Simulation summary

r2SCAN molecular dynamics predicts that the recoil ejection of Cl from the surface of Si0.5Ge0.5(100)-(2×1) with one H on each dimer atom, then H replaced by Cl at 1.6 per nm² (kick along the outward normal to the Cl atom, which has 1 Cl-Si bond to the surface and is outermost, 1.22 nm² cell at 0 K, one trajectory after a recoil of 4.993 eV) has an outward z-displacement of Cl at time 10.19 fs of 0.51 Å, an outward z-displacement of Cl at time 22.5 fs of 1.04 Å, an outward z-displacement of Cl at time 35.7 fs of 1.51 Å, an outward z-displacement of Cl at time 53.3 fs of 2.00 Å and an outward z-displacement of Cl at time 77.5 fs of 2.53 Å.

PBEsol gives a 4-atom Mg cluster on bare β-Si3N4(0001) (lowest form found, unreacted with the surface) (remark: the same calculation in r2SCAN+rVV10 missed its lab check; an atom lies within the surface; the intact adatom is only metastable; the surface is metastable, as it has a lower form) an energy required to detach a single atom from the cluster onto the bare surface as an isolated adatom of 0.11 eV.

r2SCAN predicts that antipolar orthorhombic (Pbca) ZrO2 with Sr on 6.25% of the cation sites and compensating vacancies on 3.12% of the O sites (clamped to the polar phase's (111) plane at 0% biaxial strain, in its own lowest orientation, one quasi-random Zr30Sr2O62 cell) (remark: not checked against measurements) has a shortest cell edge in the pseudocubic setting of 5.065 Å, an intermediate axis length of the pseudocubic unit cell of 5.184 Å and a longest pseudocubic axis of 5.291 Å.

optB88-vdW//rev-vdW-DF2 predicts that SiHI2 on EtCp-precovered (1.9 nm⁻²) Co/Si-terminated CoSi(100) (1.56 nm² cell) (remark: the same calculation in rev-vdW-DF2 missed its lab check on clean surfaces; the clean surface's cell may differ in width) has a change in adsorbate binding energy from the clean surface (positive = weakened, negative = strengthened) of 0.10 eV.

r2SCAN + T-matrix and Boltzmann transport predicts that Ni on Al's site in zinc-blende AlAs (space group F-43m) (neutral, 3 unpaired electrons, 1e20 defects/cm³) (remark: this method missed its lab check; leaves out scattering by the defect's spin or reorientation) has an avg. phonon-defect scattering rate (ΔIFC only, f = 0.5 THz) of 0.0065 ns⁻¹, an avg. phonon-defect scattering rate (ΔIFC only, f = 1 THz) of 0.10 ns⁻¹, an avg. phonon-defect scattering rate (ΔIFC only, f = 1.5 THz) of 0.50 ns⁻¹, an avg. phonon-defect scattering rate (ΔIFC only, f = 2 THz) of 1.4 ns⁻¹, an avg. phonon-defect scattering rate (ΔIFC only, f = 3 THz) of 11 ns⁻¹ and an avg. phonon-defect scattering rate (ΔIFC only, f = 4 THz) of 28 ns⁻¹.

r2SCAN gives vacancy-mediated Ga diffusion in WC (space group P-6m2, #187) (on W's site, paired with a vacancy of W) a Bader charge of Ga in the lowest-energy configuration of 1.15 e, a local magnetic moment on Ga in the most stable configuration of 0 μ_B, a ΔV_rel (ground state) of -1.6 Å^3, a closest Ga-C contact in the lowest-energy structure of 2.22 Å and a closest Ga-W contact in the lowest-energy structure of 2.75 Å.

HSE06 predicts that F replacing O (F_O) in wurtzite BeO (space group P63mc, #186) (net spin 1 μB at charge -2 and 0 μB at charge -3, in a metastable form at charge -3) (remark: one charge is never the lowest (negative U); such values missed their lab check) has a FWHM at 0 K of the luminescence from hole capture by a centre of charge -3 of 0.70 eV.

r2SCAN predicts that an O atom (bonded to 3 In; to 2 In and 1 Ga without the defect; 1.71 Å from the defect) at an O vacancy (charge +2; the missing O was bonded to 3 In and 1 Zn; nearest metals In at 2.3 Å, In at 2.3 Å, Zn at 2.5 Å, In at 2.5 Å and Ga at 3.4 Å) in amorphous In-Ga-Zn oxide (In:Ga:Zn = 3:2:1) (remark: not checked against measurements; a learned potential made the glass; includes a lasting rearrangement of the glass; without the cell's charged background, about 0.2 eV higher per unit of positive charge; with the core hole its sign may differ) has an O 1s binding energy shift in the initial-state approximation, relative to the O mean in the pristine film of 0.01 eV and an O 1s binding energy shift without final-state effects, relative to the same atom in the absence of the defect of 0.28 eV.

r2SCAN+rVV10 with HSE06 band edges predicts that As on Se's site in MgZnSe2 (space group P-4m2) (an ordered alloy) (remark: a charge may not be stable; the host's gap may be too narrow; this method missed its lab check) has a (+2/+1) defect level above the top of the valence band of 0.20 eV, a (+2/+1) defect level below the bottom of the conduction band of 2.75 eV, a (+1/0) defect level above the top of the valence band of 0.26 eV and a (+1/0) defect level below the bottom of the conduction band of 2.69 eV.

HSE06 ΔSCF on r2SCAN+rVV10 geometries gives an F atom (bonded to Mo; F-Mo 1.83 Å; one of 2 alike) of intact adsorbed MoF6 on pristine anatase TiO2(101) (coverage 0.86 per nm²) (remark: its lab check passed, but had no case like this; at best metastable, as a reacted form is lower) a binding energy Eb of the fluorine 1s level with respect to the vacuum level of the surface without adsorbates (calibrated to one measured line) of 690.82 eV.

r2SCAN gives Na replacing Ga (Na_Ga) in beta-Ga2O3 (space group C2/m, #12) (on the Ga site with 6 O neighbours at a mean 2.00 Å, net spin 1 μB at charge +1 and 0 μB at charge 0) (remark: the spin is unsure; such energies were too low in their lab check) a vertical emission energy for radiative capture of an electron by the defect in charge state +1 of 2.20 eV.

r2SCAN gives Ge replacing Al (Ge_Al) in Ni2Al3 (space group P-3m1, #164) (the lowest of the inequivalent sites) (remark: not checked against measurements) a Ge impurity formation energy, referenced to bulk Ge and bulk Al of 0.48 eV.

HSE06 gives Ca on Y's site next to F on O's site in cubic Y2O3 (space group Ia-3) (charge -1, spin 1/2, on the Y site with 6 O at a mean 2.28 Å, about C1 symmetry) a combined contribution of all calcium atoms to the net spin magnetisation of 0.00 electrons, a combined contribution of all fluorine atoms to the net spin magnetisation of 0.09 electrons, a combined contribution of all oxygen atoms to the net spin magnetisation of 0.34 electrons and a combined contribution of all yttrium atoms to the net spin magnetisation of 0.57 electrons.

ωB97X-D3(BJ) gives the reactant complex (RC) of the protolysis Ta(NH2)2F3(g) + NH3(g) → Ta(NH2)3F2(g) + HF(g) (singlet) a H–F distance (bond formed in the reaction) of 2.47 Å and a Mayer bond index of the H-F bond that the reaction creates of 0.00.

r2SCAN gives an O vacancy near the interface of SiO2-on-Si(001) (structure model 3) (5.6 Å into the amorphous SiO2 from interface 1, at a site bonded to 2 Si) (remark: one site in one model; includes a wider rearrangement of the stack; not converged with the cell's size; the same calculation in HSE06 missed its lab check) an effective U for charge state +1 of -2.84 eV.

PBEsol on r2SCAN+rVV10 geometries predicts that a perovskite SrHfO3 supercell of 8 formula units with 2 Sr replaced by Nd and another 1 Sr removed (lowest arrangement found, stress-free, space group Pm, pseudocubic axes a ≤ b ≤ c) (remark: not checked against measurements) has an average Born effective charge of Nd along the a axis of 4.10 e, an avg. Nd Born effective charge (BEC, bb component) of 3.66 e, an average c-axis Born charge of neodymium of 3.79 e, an average Born effective charge of Sr along the a axis of 2.46 e, an avg. Sr Born effective charge (BEC, bb component) of 2.49 e and an average c-axis Born charge of strontium of 2.58 e.

PBEsol predicts that O at the coincidence interface of Ir(111) with N-terminated TiN(111) (one solute atom per 1.02 nm², matched at 16:13 surface cells, rotated by 13.9°, TiN strained by 0.8% and 0.8%) (remark: the same calculation in r2SCAN missed its lab check; an idealized interface, with no sites tried inside the TiN) has a change in Griffith work of interfacial separation per solute atom (Rice-Wang, negative if embrittling), solute on the iridium fracture surface of -2.15 eV.

DD-PBE0 on HSE06 geometries predicts that the Ge–Ga complex (Ge_Al–Ga_Al) in wurtzite AlN (space group P63mc, #186) (charge 0, spin 1/2, about Cs symmetry, nucleus: Al with 4 N at 1.86 to 1.90 Å, 3.16 Å from the atom with the most spin, mean of 2 alike) (remark: this charge is never the stable one) has a quadrupole coupling constant CQ(²⁷Al) of 2.05 MHz and a spin density integrated over the atom's Voronoi cell of 0.010 electrons.

r2SCAN+rVV10//rev-vdW-DF2 predicts that the elementary step AlCl3* → AlCl2* + Cl* on the Al/Ni-terminated NiAl(110) surface precovered by 1.2 iPr-dad nm⁻² (1.64 nm² cell, iPr-dad: 1,4-diisopropyl-1,4-diazabutadiene) (remark: the same calculation in rev-vdW-DF2 missed its lab check on clean surfaces' barriers) has an energy barrier for the surface reaction from the adsorbed initial state of 0.35 eV and an Ea,app (from the gas-phase reactant) of -1.88 eV.

HISS gives a vacancy of Hf next to a vacancy of O in monoclinic HfO2 (space group P21/c) (on the O site with 3 Hf neighbours at a mean 2.08 Å, net spin 0 μB at charge 0 and 1 μB at charge -1, in a metastable form at charge 0) (remark: a lower electronic state was found; one charge is never the lowest (negative U); one vibration describes it poorly; such values missed their lab check) a Huang–Rhys factor for lattice relaxation after the charge-state change -1 → 0, evaluated in charge state 0 of 41, an effective phonon energy ħΩ in charge state 0, along the 0/-1 configuration coordinate of 92 meV, a Huang–Rhys factor for lattice relaxation after the charge-state change 0 → -1, evaluated in charge state -1 of 120 and an effective phonon energy ħΩ in charge state -1, along the 0/-1 configuration coordinate of 34 meV.

r2SCAN predicts that a Zn atom (neighbours O at 1.96, 2.11, 2.15, 2.18 and 2.18 Å; nearest metal Ga at 2.84 Å; 2.64 Å from the defect) at interstitial H (charge +1; as a hydroxyl; nearest metals Zn at 2.4 Å, Ga at 2.4 Å, In at 2.4 Å, Zn at 2.6 Å and In at 2.7 Å) in amorphous In-Ga-Zn oxide (In:Ga:Zn = 2:1:3) (remark: not checked against measurements; a learned potential made the glass; includes a lasting rearrangement of the glass; without the cell's charged background, about 0.2 eV higher per unit of positive charge; with the core hole its sign may differ) has a Zn 1s binding energy shift in the initial-state approximation, relative to the Zn mean in the pristine film of 0.26 eV and a Zn 1s binding energy shift without final-state effects, relative to the same atom in the absence of the defect of 0.50 eV.

HSE06-D3(BJ)//r2SCAN+rVV10 predicts that the etch step *InF3 + *O + HF(g) + HF(g) → *InF3-F + *O-H + HF(g) (HF splitting its H-F bond over InF3 and O, with a second HF as the proton's relay) on fluorinated bixbyite In2O3(111) at 10.1 F/nm² (at a site with one In that starts bonded to O at 2.09, O at 2.17, O at 2.29, F at 2.11, F at 2.16 and F at 2.24 Å, 1.78 nm² cell) (remark: one edge is a state of the slab's back; the surface has many forms, and lower ones may exist) has a calculated pre-reaction bandgap of the thin slab with surface states of 2.50 eV, a HOMO level of the slab before the etch step (E_vac = 0) of -8.45 eV and a pre-reaction lowest unoccupied energy level of the slab with respect to vacuum of -5.96 eV.

PBEsol on r2SCAN+rVV10 geometries gives a polar o-phase (Pca21) ZrO2 (101) film with 8 layers of metal ions and vacuum on both sides (polar axis c, with 1 HF taken up on each face per 37 Å² cell) (remark: not checked against measurements) a bulk energy difference ΔE, parent phase minus monoclinic (P21/c) phase of 52.3 meV per cation.

HSE06 ΔSCF on r2SCAN+rVV10 geometries gives a C atom (in C5H14OSbSiTe; bonded to 3 H and Si; one of 3 alike) of the adsorbed product of the step O-Sb(OEt)2* + Te(SiMe3)2 → O-Sb(OEt)(Te(SiMe3))* + SiMe3(OEt) (earlier: Sb(OEt)3 binds at O-H and loses OEt as EtOH) on α-cristobalite SiO2(101) with 4.9 single silanols per nm² (coverage 0.61 per nm²) (remark: not checked against measurements; the product may have lower forms; less sure, as electrons probably drifted into a level that the hole pulls down) a core-level C 1s binding-energy shift (relative to C bonded to 3 H and Si in gaseous Te(SiMe3)2) of -0.01 eV.

rev-vdW-DF2//r2SCAN+rVV10 gives the reaction NH2* → NH* + H* (ligand's decomposition on a metal; following NH3 → NH2* + H) on clean (110) surface of Ta (1.23 nm² cell) (remark: not checked against measurements) a reaction energy (negative = exothermic) of -1.56 eV and a best-site reaction energy to the product, among the sites sampled of -1.69 eV.

binary-encounter-Bethe (BEB) theory on G0W0 levels//ωB97X-D3(BJ) predicts that gaseous CdO (name: cadmium monoxide) (remark: not checked against measurements; spin-contaminated) has an electron-impact ionization rate constant (Maxwellian EEDF, Te = 2 eV) of 2.8e-16 m³/s, an electron-impact ionization rate constant (Maxwellian EEDF, Te = 3 eV) of 1.8e-15 m³/s, an electron-impact ionization rate constant (Maxwellian EEDF, Te = 5 eV) of 9.8e-15 m³/s and an electron-impact ionization rate constant (Maxwellian EEDF, Te = 10 eV) of 4.6e-14 m³/s.

r2SCAN+rVV10 on r2SCAN geometries predicts that a single Y impurity in porous organosilicate glass (SiCOH) with methyl groups numbering two-thirds of the Si atoms (charge +1, Fermi level at mid-gap, mean over cells' lowest sites) (remark: not checked against measurements; the glass is a bond-switching model) has an incorporation energy with respect to bulk Y of -1.09 eV and a solution energy relative to an isolated Y atom of -5.43 eV.

PBEsol on r2SCAN+rVV10 geometries gives a free-standing (211) film of 5 cation layers cut from antipolar orthorhombic (Pbca) Hf0.5Zr0.5O2 (indexed on a 10.0 × 5.2 × 5.1 Å cell, Hf and Zr in alternate planes, with 8 H2O taken up on each face per 90 Å² cell) (remark: not checked against measurements) a total energy referenced to the bulk monoclinic (P21/c) crystal and isolated H2O molecules at T = 0 K of -64.0 meV per cation.

PBEsol on r2SCAN geometries gives Sn solute in MoC (space group P-6m2, #187) (rich limits set by the pure elements or spontaneous vacancies, ignoring other compounds) (remark: not checked against measurements) a Mo-rich equilibrium activation enthalpy of interstitial diffusion, with its most stable site as the zero of energy of 9.21 eV and a C-rich equilibrium activation enthalpy of interstitial diffusion, with its most stable site as the zero of energy of 9.66 eV.

rev-vdW-DF2//r2SCAN+rVV10 predicts that the reaction HF(g) → F(surface) + 1/2 H2(g) on Ir(111) precovered with 0.25 ML O at fcc hollow sites in a (2×2) arrangement, plus 15.7 adsorbed F per nm² (1.02 nm² cell) (remark: r2SCAN+rVV10 missed its lab check; a rebuilt layer, which a real surface needn't reach) has a mean reaction energy between zero coverage and this coverage of 0.69 eV.

r2SCAN gives the O–Nb complex (O_Se–Nb_W) in 2H-WSe2 (2H polytype, at the measured lattice, charge -1) (remark: such values missed their lab check, which had only other elements) an initial-state EB(defective) − EB(pristine) for W 4f, averaged over 2 atoms 2.4 Å from the defect center of -0.16 eV, a Se 3d XPS binding energy shift from the pristine host (initial-state approximation, one atom 2.5 Å away from the defect center) of -0.65 eV, an initial-state EB(defective) − EB(pristine) for Se 3d, averaged over 2 atoms 2.8 Å from the defect center of -0.67 eV, an initial-state EB(defective) − EB(pristine) for Se 3d, averaged over 2 atoms 3.4 Å from the defect center of -0.61 eV, an initial-state EB(defective) − EB(pristine) for W 4f, averaged over 2 atoms 3.5 Å from the defect center of -0.42 eV and an initial-state EB(defective) − EB(pristine) for Se 3d, averaged over 2 atoms 3.5 Å from the defect center of -0.38 eV.

LAK with a full core hole on r2SCAN geometries predicts that an O atom (neighbours Zn at 1.91 Å (which has 5 O), Zn at 1.95 Å (5 O), In at 2.19 Å (6 O), In at 2.49 Å (5 O)) in a-InGaZnO4 (low density, 5.53 g/cc) (defect-free, quenched sample 7, 1 eV broadening, energy scale calibrated to ZnO's measured peak) (remark: such values missed their lab check; a learned potential made the glass) has an O K-edge XANES peak energy (peak 5 of 5) of 544.7 eV.